Calculated properties

r2SCAN run on CaAg2RuF8 (space group P2/m) finished: field gradient Vzz (Ru) = 16.5 ×10²¹ V/m², field gradient's asymmetry (Ru) = 0.20, quadrupole coupling size (Ru) = 183 MHz, highest NQR line (Ru) = 54.6 MHz
r2SCAN run on Sc5Sn2Sb2 (space group Cmce) finished: field gradient Vzz (Sn) = 10.2 ×10²¹ V/m², field gradient's asymmetry (Sn) = 0.03, field gradient Vzz (Sb) = -4.41 ×10²¹ V/m², field gradient's asymmetry (Sb) = 0.51, quadrupole coupling size (Sb) = 57.9 MHz, highest NQR line (Sb) = 16.6 MHz
r2SCAN+rVV10 run on Na4PbGe2Te6 (space group C2) finished: field gradient Vzz (Pb) = -0.36 ×10²¹ V/m², field gradient's asymmetry (Pb) = 0.04, field gradient Vzz (Ge) = -4.23 ×10²¹ V/m², field gradient's asymmetry (Ge) = 0.05, quadrupole coupling size (Ge) = 20.0 MHz, highest NQR line (Ge) = 3.34 MHz
r2SCAN run on RhPdB (space group C2/m) finished: field gradient Vzz (B) = -0.32 ×10²¹ V/m², field gradient's asymmetry (B) = 0.32, quadrupole coupling size (B) = 0.315 MHz, highest NQR line (B) = 0.160 MHz
r2SCAN run on YPt2AlSi (space group P4/nmm) finished: field gradient Vzz (Y) = 4.27 ×10²¹ V/m², field gradient's asymmetry (Y) = 0.00, field gradient Vzz (Al) = -0.27 ×10²¹ V/m², field gradient's asymmetry (Al) = 0.00, quadrupole coupling size (Al) = 0.970 MHz, highest NQR line (Al) = 0.291 MHz
r2SCAN+U+rVV10 run on CsKCo2Br6 (space group C2/c) finished: field gradient Vzz (Cs) = 4.51 ×10²¹ V/m², field gradient's asymmetry (Cs) = 0.37, quadrupole coupling size (Cs) = 0.374 MHz, highest NQR line (Cs) = 0.079 MHz, field gradient Vzz (K) = -0.74 ×10²¹ V/m², field gradient's asymmetry (K) = 0.33
r2SCAN run on Ni2In-type MnNiGe finished: field gradient Vzz (Mn) = 0.62 ×10²¹ V/m², field gradient's asymmetry (Mn) = 0.29, quadrupole coupling size (Mn) = 4.96 MHz, highest NQR line (Mn) = 1.47 MHz, field gradient Vzz (Ni) = 2.28 ×10²¹ V/m², field gradient's asymmetry (Ni) = 0.57
r2SCAN+rVV10 run on RbY2InSe4 (space group P-6m2) finished: field gradient Vzz (In) = -2.46 ×10²¹ V/m², field gradient's asymmetry (In) = 0.00, quadrupole coupling size (In) = 45.9 MHz, highest NQR line (In) = 7.66 MHz
r2SCAN run on Rb2F3 (space group Cmc21) finished: field gradient Vzz (Rb) = 3.49 ×10²¹ V/m², field gradient's asymmetry (Rb) = 0.38, quadrupole coupling size (Rb) = 11.3 MHz, highest NQR line (Rb) = 5.77 MHz
r2SCAN+rVV10 run on La3SnTe2 (space group Immm) finished: field gradient Vzz (Sn) = 3.66 ×10²¹ V/m², field gradient's asymmetry (Sn) = 0.69, field gradient Vzz (Te) = -2.11 ×10²¹ V/m², field gradient's asymmetry (Te) = 0.75
r2SCAN run on Ni8Al2Si (space group C2/m) finished: field gradient Vzz (Al) = -0.86 ×10²¹ V/m², field gradient's asymmetry (Al) = 0.56, quadrupole coupling size (Al) = 3.06 MHz, highest NQR line (Al) = 0.871 MHz, field gradient Vzz (Si) = -1.52 ×10²¹ V/m², field gradient's asymmetry (Si) = 0.29
r2SCAN run on La4Ni2GaGe4 (space group C2/m) finished: field gradient Vzz (Ni) = 1.50 ×10²¹ V/m², field gradient's asymmetry (Ni) = 0.97, quadrupole coupling size (Ni) = 5.88 MHz, highest NQR line (Ni) = 3.37 MHz, field gradient Vzz (Ga) = -7.81 ×10²¹ V/m², field gradient's asymmetry (Ga) = 0.35
r2SCAN run on KRh2As2 (space group I4/mmm) finished: field gradient Vzz (As) = -6.04 ×10²¹ V/m², field gradient's asymmetry (As) = 0.00, quadrupole coupling size (As) = 45.4 MHz, highest NQR line (As) = 22.7 MHz
r2SCAN+rVV10 run on C12H12CdI2N2 (space group C2/c) finished: field gradient Vzz (N) = -7.39 ×10²¹ V/m², field gradient's asymmetry (N) = 0.14, quadrupole coupling size (N) = 3.65 MHz, highest NQR line (N) = 2.87 MHz, field gradient Vzz (Cd) = 12.0 ×10²¹ V/m², field gradient's asymmetry (Cd) = 0.43
r2SCAN run on MnPt3Ga (space group C2/c) finished: field gradient Vzz (Mn) = -2.26 ×10²¹ V/m², field gradient's asymmetry (Mn) = 0.36, quadrupole coupling size (Mn) = 18.0 MHz, highest NQR line (Mn) = 5.28 MHz, field gradient Vzz (Ga) = -2.62 ×10²¹ V/m², field gradient's asymmetry (Ga) = 0.85
r2SCAN run on V2Pt9Zn (space group P4/mmm) finished: field gradient Vzz (V) = -2.83 ×10²¹ V/m², field gradient's asymmetry (V) = 0.00, quadrupole coupling size (V) = 3.55 MHz, highest NQR line (V) = 0.762 MHz, field gradient Vzz (Zn) = 0.93 ×10²¹ V/m², field gradient's asymmetry (Zn) = 0.00